At the M06-SX level, tetragonal GaBSi$_{4}$P$_{2}$ (I$\bar{4}$, no. 82) shows a hole mass (harmonic mean over directions) of 0.225 m_e.
According to PBEsol, the (001) surface of IrCo (I41/amd) (3.7 Å film) has a mean distance to the nearest neighbour of 2.432 Å, a distance between the film's outermost nuclei of 1.744 Å and a shortest distance between two atoms of 2.405 Å.
At the r2SCAN level, phosphorus on the tellurium site (P$_\text{Te}$) (site 1 of 6) in a sheet of Sc$_{2}$BiSbTe$_{6}$ (1 in 12) shows a largest spin moment on one atom of 0.302 μB.
At the BEEF-vdW level, rhombohedral LaPdRh$_{3}$Hg (R3m, no. 160) shows a formation energy of -0.34 eV/atom.
According to HSE06, hexagonal La$_{3}$GdCd$_{12}$ (P$\bar{6}$m2, no. 187) has a density of states within about 0.4 eV of the Fermi level of 0.515 states/eV per atom, a spin polarisation near the Fermi level of -2.63 % and a largest spin moment on one atom of 7.285 μB.
At the LDA level, neutral antisite bismuth on the germanium sublattice (Bi$_\text{Ge}$) (next to 3 S) in rhombohedral Ge$_{2}$Bi$_{2}$STe$_{4}$ (R3m, no. 160) (36-atom cell) shows a theoretical widest gap near the Fermi level of 0.317 eV and a theoretical gap between filled and empty levels of 0.000 eV.
According to r2SCAN, a neutral vacant indium site (Va$_\text{In}$) (site 1 of 2) in tetragonal Pd$_{15}$AuIn$_{4}$ (P4/mmm, no. 123) (40-atom cell) has a density of states within about 0.4 eV of the Fermi level of 0.842 states/eV per atom.
At the PBEsol level, a neutral vacant silicon site (Va$_\text{Si}$) (site 3 of 4) in trigonal Si$_{4}$GeSn$_{3}$ (P3m1, no. 156) (32-atom cell, from the pure elements) shows a formation energy of 1.62 eV.